Simulation summary

| crystal | case | method | remark | r(C-Al) at the TS, bond formed [Å] | r(Ga-F) at the TS, bond formed [Å] | r(Ga-C) at the TS, bond broken [Å] | r(F-Al) at the TS, bond broken [Å] | lower bound on the imaginary-mode wavenumber of the transition state [cm^-1] |
|---|---|---|---|---|---|---|---|---|
| α-AlF3(01-12) with an added AlF3 monomer | ligand transfer F* + Ga(CH3)3 → CH3* + GaF(CH3)2, which hands CH3 to the added Al atom (originally bonded to 5 F), 1.92 nm² cell | r²SCAN+rVV10 | the saddle covers only part of the step | 2.44 | 2.07 | 2.08 | 1.72 | 83 |